Computed values

compound  space group  case  lab value  functional  result
LaY₂InO  P4/mmm, no. 123  neutral O self-interstitial (Oᵢ), 30-atom supercell  -  HSE06  density of states within about 0.4 eV of the Fermi level 0.490 states/eV per atom
CaAg₂AlS₄  I4̄2m, no. 121  neutral Ag vacancy (V_Ag), 32-atom supercell  -  SCAN  density of states within about 0.4 eV of the Fermi level 0.261 states/eV per atom
Y₄Ni₂InSn₄  P1̄, no. 2  -  -  HSE06  density of states within about 0.4 eV of the Fermi level 0.327 states/eV per atom
Hf₃Rh₂In₃  P31m, no. 157  Zn substituting for In (Zn_In), substitution level 1/18  -  PBEsol  density of states within about 0.4 eV of the Fermi level 0.474 states/eV per atom
MgV₂O₄  I4₁/amd, no. 141  Ta substituting for vanadium (Ta_V), substitution level 1/8  -  PBEsol  density of states within about 0.4 eV of the Fermi level 0.482 states/eV per atom; spin polarisation near the Fermi level 4.85 %; net spin moment of the cell 1.601 μB; largest spin moment on one atom 1.815 μB
Fe₅Si₃  Im3̄m, no. 229  -  Fe5Si3 (D8_8 (Mn5Si3 type), P63/mcm): ordered moment = 1.55 μB (for Fe, 0 K, 6g site)  HSE06  density of states within about 0.4 eV of the Fermi level 0.260 states/eV per atom; spin polarisation near the Fermi level 66.35 %; largest spin moment on one atom 3.271 μB
RuCo₂CuAl₄  C2/m, no. 12  -  -  r2SCAN  density of states within about 0.4 eV of the Fermi level 0.351 states/eV per atom
LaAuGa₂  R3̄m, no. 166  neutral La antisite on the Au site (La_Au), 32-atom supercell  -  r2SCAN  density of states within about 0.4 eV of the Fermi level 0.434 states/eV per atom
Sc₄AsSbBi₂  P2/m, no. 10  -  -  PBEsol  density of states within about 0.4 eV of the Fermi level 0.265 states/eV per atom
HfTa5N6  P-3m1  neutral N vacancy (site 1 of 3), 48-atom cell  -  r2SCAN+D3(BJ)-ATM  density of states within about 0.4 eV of the Fermi level 0.309 states/eV per atom
ZrTi2PdNi3P4  Pm  -  -  optPBE-vdW  density of states within about 0.4 eV of the Fermi level 0.454 states/eV per atom
PdTe₂  Pnma, no. 62  neutral Te vacancy (V_Te) (site 2 of 2), 24-atom supercell  -  HSE06  density of states within about 0.4 eV of the Fermi level 0.391 states/eV per atom
HfTa₂N  P4/nmm, no. 129  Mo substituting for Hf (Mo_Hf), substitution level 1/8  -  BEEF-vdW  density of states within about 0.4 eV of the Fermi level 0.717 states/eV per atom
NbSeS  Cm, no. 8  -  -  rVV10  density of states within about 0.4 eV of the Fermi level 0.746 states/eV per atom
Rb₂TcCl₆  Fm3̄m, no. 225  neutral Cl vacancy (V_Cl), 36-atom supercell  -  PBEsol  density of states within about 0.4 eV of the Fermi level 0.862 states/eV per atom
Zr3Ir  C2  -  -  r2SCAN+rVV10  density of states within about 0.4 eV of the Fermi level 1.086 states/eV per atom